Calculated properties

cubic yttrium oxide (space group Ia-3, No. 206), Ge-vacancy pair (GeY–VY), charge -1, spin 1/2, on the Y site with 6 O at a mean 2.28 Å and the Y site with 6 O at a mean 2.28 Å, about C1 symmetry, nucleus: Ge with 4 O at 1.76 to 1.81 Å, part of the defect, 2.85 Å from the atom with the most spin by HSE06 (remark: this charge is never the stable one; the isotropic part lacks core polarization) → principal HFCC A(⁷³Ge), smallest in magnitude 1.64 MHz, principal HFCC A(⁷³Ge), intermediate in magnitude 1.70 MHz, ⁷³Ge A-tensor eigenvalue of largest magnitude 1.88 MHz
diamond-cubic germanium, As-vacancy complex (AsGe–VGe), at the measured lattice, charge -2, spin 1/2, about Cs symmetry, nucleus: Ge with 4 Ge at 2.46 to 2.51 Å, 4.45 Å from the atom with the most spin, mean of 2 alike by HSE06 (remark: probably depends on the cell's size; sensitive to the k-mesh; the isotropic part lacks core polarization) → principal HFCC A(⁷³Ge), smallest in magnitude -5.73 MHz, principal HFCC A(⁷³Ge), intermediate in magnitude -5.78 MHz, ⁷³Ge A-tensor eigenvalue of largest magnitude -8.23 MHz
zinc-blende SiGe (space group F-43m), Au on Si's site, an ordered alloy, charge 0, spin 1/2, about Cs symmetry, nucleus: Ge with 3 Si at 2.35 to 2.39 Å and 1 Au at 2.43 Å, 4.06 Å from the atom with the most spin by HSE06 (remark: not the lowest state that a search found; the ground state is unsure; sensitive to the k-mesh; rough, as it's sensitive to the k-mesh; the isotropic part lacks core polarization) → principal HFCC A(⁷³Ge), smallest in magnitude -5.17 MHz, principal HFCC A(⁷³Ge), intermediate in magnitude -6.56 MHz, ⁷³Ge A-tensor eigenvalue of largest magnitude -15.0 MHz
alpha-quartz GeO2 (space group P3121), F on O's site next to Y on Ge's site, charge +1, spin 1/2, about C1 symmetry, nucleus: Ge with 4 O at 1.73 to 1.74 Å, 3.6 Å from the atom with the most spin by HSE06 (remark: the isotropic part lacks core polarization) → principal HFCC A(⁷³Ge), smallest in magnitude 0.57 MHz, principal HFCC A(⁷³Ge), intermediate in magnitude 0.73 MHz, ⁷³Ge A-tensor eigenvalue of largest magnitude 0.75 MHz